compound, symmetry, case, theory, static dielectric constant used in AMSET, effective polar optical phonon energy [meV]
Ca3Ti2O7, No. 36, -, phonons at Γ and the response to a field (r2SCAN), 72.0, 84
ZnGaAsS, No. 160, -, phonons at Γ and the response to a field (r2SCAN+rVV10), 10.8, 38
GeSiS4, No. 82, -, phonons at Γ and the response to a field (r2SCAN+rVV10), 7.8, 41
Na3InO3, No. 14, "temperature: 900, bands: hse06, carriers: electrons, doping: 19", phonons at Γ and the response to a field (r2SCAN), 8.1, 48
As2OSe2, No. 2, -, phonons at Γ and the response to a field (r2SCAN+rVV10), 16.3, 28
kochkarite (PbBi4Te7), -, -, phonons at Γ and the response to a field (r2SCAN+rVV10), 82.5, 15
Ag2ZnSiTe4, I-4, "temperature: 600, bands: hse06, carriers: holes, doping: 19", phonons at Γ and the response to a field (r2SCAN+rVV10), 11.1, 22
ZnInAsTe, No. 160, -, phonons at Γ and the response to a field (r2SCAN), 13.2, 25
Cu2BeSiTe4, I-4, "temperature: 300, bands: hse06, carriers: holes, doping: 19", phonons at Γ and the response to a field (r2SCAN), 11.6, 37
HgCdS2, No. 33, -, phonons at Γ and the response to a field (r2SCAN), 13.8, 26
wurtz-stannite Cu2MgSiSe4, -, -, phonons at Γ and the response to a field (r2SCAN), 9.0, 35
Cd2TeSe, No. 160, -, phonons at Γ and the response to a field (r2SCAN), 10.8, 22
AlSiCN, No. 156, -, phonons at Γ and the response to a field (r2SCAN), 9.4, 114
Nb2S9, No. 2, -, phonons at Γ and the response to a field (r2SCAN+rVV10), 7.2, 23
Mg4ZnSe5, No. 160, -, phonons at Γ and the response to a field (r2SCAN+rVV10), 7.2, 38
Sb2TeSe2, No. 166, -, phonons at Γ and the response to a field (r2SCAN+rVV10), 246.0, 20